gas-phase MoF₅ + Al(CH₃)₂Cl ligand-exchange product complex before dissociation into MoClF₄ and Al(CH₃)₂F, S = 1/2; ωB97X-V; Mo-F distance (bond that the reaction breaks) 2.06 Å; Mo-F Mayer bond order (bond that the reaction breaks) 0.43; Al-Cl distance (bond that the reaction breaks) 4.86 Å; Al-Cl Mayer bond order (bond that the reaction breaks) 0.00; Mo-Cl distance (bond that the reaction forms) 2.22 Å; Mo-Cl Mayer bond order (bond that the reaction forms) 1.20
entrance-channel complex of the gas-phase MoF₅ + CH₃ → MoF₄ + CH₃F abstraction, triplet multiplicity; ωB97X-D3(BJ); Mo-F distance (bond that the reaction breaks) 1.81 Å; Mo-F Mayer bond order (bond that the reaction breaks) 0.95; C-F distance (bond that the reaction forms) 2.82 Å; C-F Mayer bond order (bond that the reaction forms) 0.00
metathesis reaction MoF₆ + Al(CH₃)₂Cl → MoClF₅ + Al(CH₃)₂F in the gas phase; ωB97X-D3(BJ); Mo-F distance (reacting bond in the first reactant) 1.82 Å; Mo-F Mayer bond order (reacting bond in the first reactant) 0.97; Hirshfeld charge on the Mo in the first reactant 1.15 e; Al-Cl distance (reacting bond in the second reactant) 2.11 Å; Al-Cl Mayer bond order (reacting bond in the second reactant) 1.14; Hirshfeld charge on the Al in the second reactant 0.58 e
homogeneous gas-phase silylation step MoF₆ + Si₂H₆ → Mo(SiH₃)F₅ + SiH₃F; ωB97X-D3(BJ); Mo-F distance (reacting bond in the first reactant) 1.82 Å; Mo-F Mayer bond order (reacting bond in the first reactant) 0.97; Hirshfeld charge on the Mo in the first reactant 1.15 e; Si-Si distance (reacting bond in the second reactant) 2.33 Å; Si-Si Mayer bond order (reacting bond in the second reactant) 0.95; Hirshfeld charge on the Si at the reaction site in the second reactant 0.2 e
post-reaction complex in the gas-phase reaction of MoF₆ with Si(NH₂)₃ to give MoF₅ and SiF(NH₂)₃, doublet; second reactant: a molecular model of a K centre, which is a threefold Si with an unpaired electron; surface modeled: silicon nitride; ωB97X-D3(BJ); Mo-F distance (bond that the reaction breaks) 3.77 Å; Mo-F Mayer bond order (bond that the reaction breaks) 0.00; Si-F distance (bond that the reaction forms) 1.59 Å; Si-F Mayer bond order (bond that the reaction forms) 1.16
activated complex in the gas-phase protolytic reaction MoF₆ + HN(CH₃)₂ → Mo(N(CH₃)₂)F₅ + HF, on the singlet potential energy surface; ωB97X-D3(BJ); Mo-F distance (breaking bond) 2.50 Å; Mo-F Mayer bond order (breaking bond) 0.35; H-N distance (breaking bond) 1.46 Å; H-N Mayer bond order (breaking bond) 0.21; Mo-N distance (forming bond) 2.08 Å; Mo-N Mayer bond order (forming bond) 0.93
gas-phase reaction MoOF4 + Si(O)(OSiH3)2 → MoO(OSiF(OSiH3)2)F3, second reactant: a molecular model of a silanone, which is an Si=O; surface modeled: silica; ωB97X-D3(BJ) (remark: the new group bends back onto the metal, which a surface may not allow); Mo-F distance (broken bond, in the product) 4.41 Å; Mo-F Mayer bond order (broken bond, in the product) 0.00; Mo-O distance (new bond in the product) 1.85 Å; Mo-O Mayer bond order (new bond in the product) 0.95; Si-F distance (new bond in the product) 1.58 Å; Si-F Mayer bond order (new bond in the product) 1.23
MoO₂F₂ + HI → MoO₂FI + HF (gas-phase protonolysis); ωB97X-D3(BJ); Mo-F distance (reacting bond in the first reactant) 1.84 Å; Mo-F Mayer bond order (reacting bond in the first reactant) 0.82; Hirshfeld charge on the Mo in the first reactant 1.10 e; H-I distance (reacting bond in the second reactant) 1.61 Å; H-I Mayer bond order (reacting bond in the second reactant) 0.99